Formula & Case & Theory & Remark & ΔE$_{rxn}$ (electronic) [eV] & ΔG$_{rxn}$ (200 °C, each gas at 1 bar) [eV] & ΔG$_{rxn}$ (300 °C, each gas at 1 bar) [eV] & ΔG$_{rxn}$ (400 °C, each gas at 1 bar) [eV] \\
\hline
reaction Mo(PhMe)2(g) + 6 CH3CH(CH3)OH(g) → Mo(s) + 6 CH3C(CH3)O(g) + 14/3 CH3CHCH2(g) & - & rev-vdW-DF2 & this method missed its lab check, putting depositions too far uphill & 2.50 & -1.97 & -2.80 & -3.62 \\
the reaction Ru(CH2CHCHCH2)(PhEt)(g) + 4 NH3(g) → Ru(s) + PhEt(g) + 4 HCN(g) + 7 H2(g) & PhEt: ethylbenzene & rev-vdW-DF2 & this method missed its lab check, putting depositions too far uphill & 7.26 & 1.11 & 0.15 & -0.82 \\
reaction 1/2 [RhCl(PF3)2]2(g) + 1/4 Si2H6(g) → Rh(s) + 2 PF3(g) + 1/2 SiCl2(g) + 3/4 H2(g) & - & rev-vdW-DF2 & this method missed its lab check, putting depositions too far uphill & 0.93 & -1.08 & -1.46 & -1.83 \\